Calculated properties

Formula; Case; Theory; Remark; Conduction band minimum below the vacuum level [eV]
GaSe; sheet; PBEsol; -; 3.76
InSbSeTe2; two-dimensional (2D) nanosheet, on the lattice of BiSbSeTe2; r2SCAN; doubtful; 4.91
Sn3SSe5; two-dimensional (2D) nanosheet; r2SCAN; doubtful; 5.18
Sb2Se3; sheet, on the lattice of Sb2S3; LDA; -; 4.17
In6Se5S; sheet; PBE+D3(BJ); doubtful; 4.25
GeBi2Te4; two-dimensional (2D) nanosheet; revPBE; doubtful; 4.25
MnBiSbS4; two-dimensional (2D) nanosheet; PBE; doubtful; 4.77
Hf3Se5S; sheet, +2.4% biaxial strain in its plane; TPSS; -; 4.90
molybdenum diselenide; two-dimensional (2D) nanosheet, on the lattice of MoS2; PBE; -; 3.76
indium monosulfide; two-dimensional (2D) nanosheet, -0.8% uniaxial strain in its plane, at right angles to a shortest lattice vector; PBE; -; 4.62
Sc2SeTe2; two-dimensional (2D) nanosheet; RPBE; -; 4.78
ZrPtS2Se2; two-dimensional (2D) nanosheet, on the lattice of ZrSnS2Se2; HSE06; doubtful; 4.92
Hf2ZrS2Se4; two-dimensional (2D) nanosheet, -1% biaxial strain in its plane; HSE06@PBE; -; 4.71
BiSb3Se2Te4; two-dimensional (2D) nanosheet; TPSS; -; 4.34
As2Te3; sheet; PBE; -; 4.21
PbSc2Te4; two-dimensional (2D) nanosheet; PW91; -; 4.60
BiSbSe3; sheet; PBE; doubtful; 4.97
Sc2Se2Te; two-dimensional (2D) nanosheet; PBE; doubtful; 4.79
Ge4S3Se; sheet; HSE06; -; 3.14
In5GaSe6; sheet, -0.75% biaxial strain in its plane; r2SCAN; doubtful; 4.20
Hf2TiS6; sheet, +0.75% biaxial strain in its plane; PBE; -; 5.81
ZrSnS4; sheet, on the lattice of ZrSnSe4; PBE; -; 6.31
ZrS2; sheet; PBE; -; 5.26
GeSe; sheet; PBE; -; 3.41